Calculated properties

formula; system; method; remark; ΔBE(Zr 3d5/2) vs. the substrate peak [eV]; initial-state term of ΔE_B(Zr 3d5/2) relative to the substrate line [eV]; final-state term of ΔE_B(Zr 3d5/2) relative to the substrate peak [eV]
monoclinic ZrO2(-111) hydroxylated to 4.5 bridged OH groups/nm²; "surface Zr atom (bonded to 6 O, and to F of the adsorbate; 1.6 Å below the adsorbate-free surface's top heavy atom) beside intact adsorbed BF3, surface coverage 0.75 nm⁻²"; r2SCAN ΔSCF on r2SCAN+rVV10 geometries; "its lab check passed, but had no case like this; a bond of the surface opens; less sure for a transition metal in a compound"; 0.26; 0.12; 0.14